Calculated properties

MgO, vacancy on the oxygen sublattice (V(O)), charge 0, atom: Mg with 5 O at 2.09 to 2.11 Å, 2.1 Å from the defect by PBEsol ΔSCF on r2SCAN geometries (remark: such values missed their lab check, which had only other elements; the frozen core may make Mg's shifts 10 to 20% too large) → core-level Mg 2p binding-energy shift (relative to the perfect crystal) -0.31 eV